Simulation summary

Compound, Symmetry, System, Theory, Remark, Energy of formation [eV]
ZrTaIr2, P4/mmm, "neutral Zr-on-Ta antisite, 32-atom cell, from the pure elements", r2SCAN+SOC, doubtful: it includes the strain energy of another functional's geometry, -0.2
tin sesquisulfide, -, "neutral Sn vacancy (V_Sn) (6-fold site) in a sheet, 30-atom cell, S-rich", WC, doubtful: it includes the strain energy of another functional's geometry, 1.6
Rb2TeBr4I2, I4/m, "neutral Te vacancy (V_Te), 36-atom cell, from the pure elements", DFT-HSE06, doubtful: it includes the strain energy of another functional's geometry, 2.2
HfTiMoCu, P4mm, "neutral Mo-on-Hf antisite defect (Mo_Hf), 32-atom cell, from the pure elements", optPBE-vdW, doubtful: it includes the strain energy of another functional's geometry, 0.6
MgYSn2, I-42m, "neutral Mg interstitial (Mg_i), 32-atom cell, from the pure elements", DFT-r2SCAN, -, 1.1
Hf2TiSSe5, P3m1, "neutral Hf vacancy (V_Hf) (next to 3 S and 3 Se), 36-atom cell, from the pure elements", vdW-DF-cx, doubtful: it includes the strain energy of another functional's geometry, 6.7
Sr2Cu4Ga3Sn, P-4m2, "neutral Cu vacancy (V_Cu) (site 3 of 3), 30-atom cell, from the pure elements", DFT-HSE06, doubtful: it includes the strain energy of another functional's geometry, 0.6
Nb2VPd9, P4/mmm, "neutral Nb vacancy, 24-atom cell, from the pure elements", DFT-PBEsol, -, 1.2
CuInSn, R-3m, "neutral H in an interstitial position (H_i), 24-atom cell, from the pure elements", r2SCAN+rVV10+SOC, doubtful: it includes the strain energy of another functional's geometry, 0.8
Ga7PAs2Sb4, Imm2, "neutral Sb vacancy (V_Sb) (site 4 of 4), 28-atom cell, from the pure elements", SevenNet-0 (machine-learned potential), -, 1.9
ZrRh2Cu, Fm-3m, "neutral Cu vacancy, 32-atom cell, from the pure elements", DFT-PBEsol, -, 1.6
Nb5Fe4Si4, I4/m, "neutral Fe-on-Nb antisite defect (Fe_Nb) (12-fold site), 26-atom cell, from the pure elements", DFT-r2SCAN, "doubtful: the cells may be in different spin or electronic states, so their differences needn't come from the stated change", -0.7
InGa2AlSb4, Amm2, "neutral Al-on-Ga antisite, 32-atom cell, from the pure elements", r2SCAN+SOC, doubtful: it includes the strain energy of another functional's geometry, -0.1
K3Cu3P2, R-3m, "neutral Cu vacancy (V_Cu), 32-atom cell, from the pure elements", DFT-r2SCAN, -, 1.2
LaYTiO5, P1, "neutral Ti vacancy (V_Ti), 32-atom cell, from the pure elements", DFT-r2SCAN, -, 15.8
RhCoNi4Al6, Pmm2, "neutral Ni vacancy (site 4 of 4), 24-atom cell, from the pure elements", SevenNet-0 (machine-learned potential), -, 1.0
In6AlAs6Sb, R3m, "neutral H in an interstitial position (H_i), 42-atom cell, from the pure elements", DFT (LDA), doubtful: it includes the strain energy of another functional's geometry, 0.8
ZrPtSe2Te2, P-3m1, "neutral Te vacancy (V_Te), 24-atom cell, from the pure elements", r2SCAN+D3(BJ), -, 1.7
Ti7As2S2, Imm2, "neutral S vacancy (V_S), 33-atom cell, from the pure elements", DFT-HSE06, doubtful: it includes the strain energy of another functional's geometry, 4.7
Cd2STe, R3m, "neutral S vacancy (V_S) (site 3 of 4), 48-atom cell, from the pure elements", DFT-PBEsol, -, 2.6
CsPdO6I, P312, "neutral O vacancy (V_O), 27-atom cell, from the pure elements", r2SCAN+rVV10, doubtful: it includes the strain energy of another functional's geometry, 2.1
Ti6RuCu5, P4mm, "neutral Ti vacancy (site 6 of 6), 48-atom cell, from the pure elements", PET-OMat-S (machine-learned potential), -, 2.4
Mg2Cd2S3Te, R3m, "neutral S vacancy (next to 3 Cd and 1 Mg), 32-atom cell, from the pure elements", DFT (LDA), doubtful: it includes the strain energy of another functional's geometry, 3.6
Cs4HF3, Pm-3m, "neutral Cs vacancy (V_Cs) (next to 6 F), 32-atom cell, from the pure elements", SCAN+rVV10, doubtful: it includes the strain energy of another functional's geometry, 4.0